Calculated properties

At the HSE06 level, Al_Si near the SiO$_2$/Al$_{0.25}$Ga$_{0.75}$N polar-face interfaces (interface 1, a-SiO$_2$ on the metal face of Al$_{0.25}$Ga$_{0.75}$N(0001), 2.4 Å into the SiO$_2$, site coordinated by 4 O) (remark: one site in one model; this method missed its lab check) shows a defect transition level (0/-1) above E$_V$ of Al$_{0.25}$Ga$_{0.75}$N of 0.27 eV, an E$_c$ − E(0/-1), Al$_{0.25}$Ga$_{0.75}$N of 3.45 eV, an E(0/-1) − E$_V$, with E$_V$ of amorphous SiO$_2$ of 1.28 eV and a (0/-1) charge transition level below the CBM of amorphous SiO$_2$ of 6.20 eV.
At the TASK level, an N vacancy near the Si$_3$N$_4$/polar-Al$_{0.25}$Ga$_{0.75}$N interfaces (1.5 Å into amorphous Si$_3$N$_4$ from interface 1 (metal-polar Al$_{0.25}$Ga$_{0.75}$N(0001)/Si$_3$N$_4$), site bonded to 1 Ga and 2 Si) (remark: one site in one model; a metastable level in HSE06; the defect moves or rebonds away from this site; not converged with the cell's size; the same calculation in HSE06 missed its lab check) shows a defect transition level (+1/0) above E$_V$ of Al$_{0.25}$Ga$_{0.75}$N of 2.27 eV and a defect transition level (0/-1) above E$_V$ of Al$_{0.25}$Ga$_{0.75}$N of 1.76 eV.
According to HSE06, an H interstitial defect near the Al$_2$O$_3$–Al$_{0.25}$Ga$_{0.75}$N(0001) interface (N-face (000$\bar{1}$) Al$_{0.25}$Ga$_{0.75}$N/Al$_2$O$_3$ interface 2, 0.9 Å on the Al$_{0.25}$Ga$_{0.75}$N side, bonded to 1 N in charge state +1, to 2 Al in charge state -1) (remark: one site in one model; a metastable level; the H stays a proton, with its electrons on the stack's own atoms; its depth differs with its charge; this method missed its lab check) has a defect transition level (0/-1) above E$_V$ of Al$_{0.25}$Ga$_{0.75}$N of 1.93 eV, an E$_c$ − E(0/-1), Al$_{0.25}$Ga$_{0.75}$N of 1.78 eV, an E(0/-1) − E$_V$, with E$_V$ of amorphous Al$_2$O$_3$ of 2.96 eV and a (0/-1) charge transition level below the CBM of amorphous Al$_2$O$_3$ of 2.48 eV.